At the r²SCAN level, a complex of a substitutional Ti impurity at the Si site and a Si monovacancy in 4H-SiC (one Si(h) and one Si(k) site, total magnetic moment 2 μB in charge state 0 and 3 μB in charge state -1, metastable configuration for charge 0) (remark: the same atoms are lower as another defect; may be a broken-symmetry spin state; the spin is unsure; the pair isn't bound at some charges; such values missed their lab check) shows a luminescence band width at 0 K for capture of an electron by the defect with charge 0 of 0.32 eV and a FWHM at 0 K of the luminescence from hole capture by a centre of charge -1 of 0.32 eV.
According to rev-vdW-DF2, gaseous TiC18H33N7, the monomer of Ti2(C7H12N3)4(NtBu)2 (C7H12N3 has SMILES C1CN=C2[N-]CCCN2C1) (from the crystal with space group Pbca, 4 formula units per primitive cell) has a net dipole moment of 1.02 D.
According to rev-vdW-DF2, crystalline Bi(O2CCF3)3 (molecules joined by long bonds, space group P21/c, 4 formula units per primitive cell) (remark: this method missed its lab check on differences between like compounds; probably too high, as the crystal has no thermal expansion or disorder; a very soft mode may overstate the entropy and pressure) has a ΔS_subl (T = 298 K, P = 1 bar) of 256 J/(mol K).
At the r2SCAN + harmonic transition-state theory level, an O vacancy near the interface of amorphous SiO2 on rutile SnO2(101) (1.9 Å into the rutile SnO2 from interface 1, total charge 0, reaction: the O vacancy + H2 → 2 H on its cations) (remark: one path at one site in one model; the H2 is bound to the site; only H's modes are counted, with one too many at the saddle; no tunnelling; not checked against measurements) shows a KIE (k_H/k_D) of the forward reaction at 125 °C of 1.6, a KIE (k_H/k_D) of the forward reaction at 400 °C of 1.3, a reverse H/D kinetic isotope effect at 125 °C of 0.9 and a reverse H/D kinetic isotope effect at 400 °C of 0.9.
At the PBEsol level, the band of the antisymmetric C-H stretch of CH3 bonded to N (the higher in wavenumber of 2 such; one mode per cell) at the reacting site after the step (O)2Hf(NEtMe)2* + H2O → (O)2Hf(NEtMe)(OH)* + HNEtMe (earlier: Hf(NEtMe)4 binds at O-H and loses NEtMe as HNEtMe, then the grafted group loses NEtMe as HNEtMe to another O-H) on a-SiO2 (4.1 OH/nm²) (1.5 nm² per periodic cell) (remark: such values missed their lab check in r2SCAN+rVV10; one small patch, and a learned potential made the glass; the product may have lower forms) shows an ω_harm of 3010 cm⁻¹.
At the harmonic transition-state theory on rev-vdW-DF2 level, the surface step CHCHC(ads) → CHC(ads) + CH(ads) on RuSi(110) (CsCl type, Ru/Si termination) with 14.4 preadsorbed Si per nm² (slab cell with a surface area of 0.97 nm²) (remark: this method missed its lab check on clean surfaces' barriers; the surface itself rearranges; an adsorbed state may be short-lived; the barrier may be far too high, as the path may not begin at the reactant's lowest pose; the products may have a lower form, or attract) shows a log10 of the reverse rate constant in s⁻¹ at 300 °C, per site at unit coverages of -4.0.
According to optB88-vdW//rev-vdW-DF2, the reaction chd* → cyclo[CH2CHCHCHCHCH]* + H* on Mo(110) precovered with 10.7 F per nm² (1.12 nm² cell, chd: 1,3-cyclohexadiene) (remark: the same calculation in rev-vdW-DF2 missed its lab check on clean surfaces' barriers; the layer rearranges into a higher form than its reference, and a lower one may exist; the layer has a lower arrangement that the search missed) has an activation energy from the adsorbed reactant of 0.28 eV.
At the r2SCAN+rVV10 level, a top Ga atom (originally bonded to 3 N and 2 Cl) carrying 1 NH2 (the surface has 1 Cl fewer) on GaN (0001) slab carrying 0.75 Cl per top Ga (1.05 nm² slab cell) (remark: the polar slab has an unscreened field) shows a QTAIM charge of the Ga atom of 1.69 e, a summed ligand Bader charge of -0.47 e, a displacement of the Ga atom away from the surface of -0.04 angstrom, a shortest bond distance from the Ga atom to the surface of 1.95 angstrom and a number of surface atoms still bonded to the Ga atom of 3.